Computed values

Compound  Space group  experiment  Method  Mass per unit volume [g/cm³]  Formation energy with respect to competing phases [meV atom⁻¹]  E_coh [eV atom⁻¹]
CsPbCl3  Pnma  density 4.24 g/cm³ (orthorhombic, 298 K)  r2SCAN+rVV10  4.56  7  3.39